Simulation summary

* perovskite CaHfO3, (001) film at -2% biaxial strain, space group P21/m, pseudocubic axes a ≤ b, single domain at 0 K and fixed strain: LDA (remark: not checked against measurements) permittivity between fields of ±1 MV/cm (normal to the film) 28.3, polarization induced by 1 MV/cm (normal to the film) 2.41 μC/cm², energy density stored at 1 MV/cm (normal to the film) 1.21 J/cm³
* rutile TiO2 with 2 Ga for Ti and 1 O vacancy in 8 formula units, lowest arrangement found, (101) film clamped to the lattice of IrO2, space group P1, the ideal rutile cell's axes, single domain at 0 K and fixed strain: PBEsol (remark: the same calculation in r2SCAN+rVV10 missed its lab check; for one orientation of the dopants; undoped rutile TiO2 comes out much too soft) permittivity between fields of ±1 MV/cm (normal to the film) 87.5, polarization induced by 1 MV/cm (normal to the film, in the stiffer sense) 6.85 μC/cm², energy density stored at 1 MV/cm (normal to the film, in the stiffer sense) 3.33 J/cm³
* anatase TiO₂ with zinc replacing 1 of the titanium atoms and 1 zinc interstitial in every 8 formula units, lowest-energy configuration in the search, zero-stress geometry, symmetry P1, a ≤ b along the parent anatase axes, single-domain crystal at constant strain, 0 K: r2SCAN+rVV10 with PBEsol's Born charges and ε∞ (remark: this method missed its lab check; the cell is polar, so this may be a frozen ferroelectric's response) permittivity between fields of ±1 MV/cm (along b) 49.2, polarization induced by 1 MV/cm (along b, in the stiffer sense) 4.00 μC/cm², energy density stored at 1 MV/cm (along b, in the stiffer sense) 1.97 J/cm³, polarization induced by 1 MV/cm (along b, in the softer sense) 4.54 μC/cm², energy density stored at 1 MV/cm (along b, in the softer sense) 2.33 J/cm³
* anatase TiO₂:Hf (1 Hf_Ti per 8 f.u.), (101) film at -2% biaxial strain, space group Cm, the ideal anatase cell's axes, single domain at 0 K and fixed strain: r2SCAN+rVV10 with PBEsol's Born charges and ε∞ (remark: this method missed its lab check) permittivity between fields of ±1 MV/cm (normal to the film) 66.0, polarization induced by 1 MV/cm (normal to the film, in the stiffer sense) 5.31 μC/cm², energy density stored at 1 MV/cm (normal to the film, in the stiffer sense) 2.60 J/cm³
* anatase-phase TiO₂ with 2 La substituted for Ti and 2 Li inserted interstitially in a cell of 8 formula units, most stable configuration found, cell and ions fully relaxed, P1̄ symmetry, ideal anatase axes (a ≤ b), single-domain response at fixed strain, T = 0 K: r2SCAN+rVV10 with PBEsol's Born charges and ε∞ (remark: this method missed its lab check; the anatase cell is partly reconstructed) permittivity between fields of ±1 MV/cm (along a) 60.5, polarization induced by 1 MV/cm (along a) 5.27 μC/cm², energy density stored at 1 MV/cm (along a) 2.70 J/cm³
* perovskite CaTiO3 with 1 Sc for Ti and 1 Ta for Ti in 8 formula units, lowest arrangement found, stress-free, space group P1, pseudocubic axes a ≤ b ≤ c, single domain at 0 K and fixed strain: PBEsol (remark: the same calculation in r2SCAN+rVV10 missed its lab check; seems to include a switch that may be irreversible; the cell is polar, so this may be a frozen ferroelectric's response; r2SCAN+rVV10 overestimates undoped CaTiO3's permittivity) permittivity between fields of ±1 MV/cm (along b) 153, polarization induced by 1 MV/cm (along b, in the stiffer sense) 12.58 μC/cm², energy density stored at 1 MV/cm (along b, in the stiffer sense) 4.67 J/cm³, polarization induced by 1 MV/cm (along b, in the softer sense) 14.29 μC/cm², energy density stored at 1 MV/cm (along b, in the softer sense) 1.77 J/cm³
* rutile-structured TiO₂ with Sr-for-Ti and F-for-O substitutions (1 and 2, respectively, per 8-f.u. supercell), most stable configuration found, fully relaxed cell, orthorhombic Imm2, parent rutile axes with a ≤ b, monodomain, constant strain, T = 0 K: PBEsol (remark: the same calculation in r2SCAN+rVV10 missed its lab check; undoped rutile TiO2 comes out much too soft) permittivity between fields of ±1 MV/cm (along b) 37.0, polarization induced by 1 MV/cm (along b, in the stiffer sense) 3.16 μC/cm², energy density stored at 1 MV/cm (along b, in the stiffer sense) 1.58 J/cm³, polarization induced by 1 MV/cm (along b, in the softer sense) 3.21 μC/cm², energy density stored at 1 MV/cm (along b, in the softer sense) 1.60 J/cm³
* rutile TiO₂ with 1 Ti replaced by Mg and 1 oxygen vacancy in a supercell of 8 formula units, lowest-energy ordering identified, epitaxial (110) film strained biaxially by +2%, P1, parent rutile axes with a ≤ b, single-domain state at T = 0 K, strain held fixed: LDA (remark: the same calculation in r2SCAN+rVV10 missed its lab check; for one orientation of the dopants; the cell is polar, so this may be a frozen ferroelectric's response; undoped rutile TiO2 comes out much too soft) permittivity between fields of ±1 MV/cm (normal to the film) 46.2, polarization induced by 1 MV/cm (normal to the film, in the stiffer sense) 3.92 μC/cm², energy density stored at 1 MV/cm (normal to the film, in the stiffer sense) 1.93 J/cm³
* perovskite cell of 8 SrZrO₃ units with 6 of its strontium atoms replaced by calcium, single stress-free SQS, space group P21/m, pseudocubic axes a ≤ b ≤ c, single-domain response at 0 K and constant strain: LDA (remark: not checked against measurements) permittivity between fields of ±1 MV/cm (along a) 44.9, polarization induced by 1 MV/cm (along a) 3.88 μC/cm², energy density stored at 1 MV/cm (along a) 1.93 J/cm³
* oxygen-deficient La-doped rutile TiO₂ (4 Ti-site La and 2 O vacancies in 8 f.u.), lowest arrangement found, stress-free, space group Cc, the ideal rutile cell's axes a ≤ b, single domain at 0 K and fixed strain: PBEsol (remark: the same calculation in r2SCAN+rVV10 missed its lab check; the rutile cell is probably only metastable; the rutile cell is partly reconstructed; undoped rutile TiO2 comes out much too soft) permittivity between fields of ±1 MV/cm (along c) 25.3, polarization induced by 1 MV/cm (along c, in the stiffer sense) 2.14 μC/cm², energy density stored at 1 MV/cm (along c, in the stiffer sense) 1.07 J/cm³, polarization induced by 1 MV/cm (along c, in the softer sense) 2.16 μC/cm², energy density stored at 1 MV/cm (along c, in the softer sense) 1.08 J/cm³
* SrZrO₃ perovskite, (001)-oriented film under 0% biaxial strain, Pnma phase, pseudocubic axes with a ≤ b, single domain, constant strain, T = 0 K: LDA (remark: not checked against measurements) permittivity between fields of ±1 MV/cm (normal to the film) 31.6, polarization induced by 1 MV/cm (normal to the film) 2.71 μC/cm², energy density stored at 1 MV/cm (normal to the film) 1.32 J/cm³
* anatase TiO2 with 1 Mg for Ti and 1 O vacancy in 16 formula units, lowest arrangement found, stress-free, space group Pm, the ideal anatase cell's axes a ≤ b, single domain at 0 K and fixed strain: PBEsol (remark: the same calculation in r2SCAN+rVV10 missed its lab check; the cell is polar, so this may be a frozen ferroelectric's response) permittivity between fields of ±1 MV/cm (along b) 61.2, polarization induced by 1 MV/cm (along b, in the stiffer sense) 5.26 μC/cm², energy density stored at 1 MV/cm (along b, in the stiffer sense) 2.55 J/cm³, polarization induced by 1 MV/cm (along b, in the softer sense) 5.40 μC/cm², energy density stored at 1 MV/cm (along b, in the softer sense) 2.65 J/cm³
* rutile-phase TiO₂ containing 1 La and 1 V in place of Ti atoms per 8 formula units, energetically most favorable arrangement found, no external stress, P1 space group, axes of the rutile parent cell with a ≤ b, single-domain fixed-cell response at 0 K: LDA (remark: the same calculation in r2SCAN+rVV10 missed its lab check; the rutile cell is partly reconstructed; the cell is polar, so this may be a frozen ferroelectric's response; undoped rutile TiO2 comes out much too soft) permittivity between fields of ±1 MV/cm (along c) 41.6, polarization induced by 1 MV/cm (along c, in the stiffer sense) 3.50 μC/cm², energy density stored at 1 MV/cm (along c, in the stiffer sense) 1.73 J/cm³, polarization induced by 1 MV/cm (along c, in the softer sense) 3.69 μC/cm², energy density stored at 1 MV/cm (along c, in the softer sense) 1.85 J/cm³
* perovskite SrTiO₃ supercell of 8 formula units with 2 Ti replaced by Ga and 1 O removed, lowest arrangement found, stress-free, space group Pmm2, pseudocubic axes a ≤ b ≤ c, single domain at 0 K and fixed strain: r2SCAN+rVV10 with PBEsol's Born charges and ε∞ (remark: this method missed its lab check; the cell is polar, so this may be a frozen ferroelectric's response; its symmetry isn't settled; omits the quantum motion that keeps real SrTiO3 non-polar) permittivity between fields of ±1 MV/cm (along c) 163, polarization induced by 1 MV/cm (along c) 14.38 μC/cm², energy density stored at 1 MV/cm (along c) 4.88 J/cm³
* anatase TiO₂ supercell of 16 formula units with 2 Ti replaced by Gd and 1 O vacancy, lowest-energy configuration in the search, zero-stress geometry, symmetry P1, a ≤ b along the parent anatase axes, single-domain crystal at constant strain, 0 K: PBEsol (remark: the same calculation in r2SCAN+rVV10 missed its lab check; the anatase cell is probably only metastable; seems to include a switch that may be irreversible; the cell is polar, so this may be a frozen ferroelectric's response) permittivity between fields of ±1 MV/cm (along b) 80.6, polarization induced by 1 MV/cm (along b, in the stiffer sense) 4.13 μC/cm², energy density stored at 1 MV/cm (along b, in the stiffer sense) 2.02 J/cm³, polarization induced by 1 MV/cm (along b, in the softer sense) 9.97 μC/cm², energy density stored at 1 MV/cm (along b, in the softer sense) 2.26 J/cm³
* coherent, periodic (110) multilayer of perovskite-phase SrTiO₃ and BaZrO₃, 3 and 1 cation planes in turn, stress-free, space group Pmc21, pseudocubic axes a ≤ b, single domain at 0 K and fixed strain: PBEsol (remark: the same calculation in r2SCAN+rVV10 missed its lab check; the cell is polar, so this may be a frozen ferroelectric's response; its symmetry isn't settled; omits the quantum motion that keeps real SrTiO3 non-polar) permittivity between fields of ±1 MV/cm (normal to the layers) 96.4, polarization induced by 1 MV/cm (normal to the layers) 8.45 μC/cm², energy density stored at 1 MV/cm (normal to the layers) 4.12 J/cm³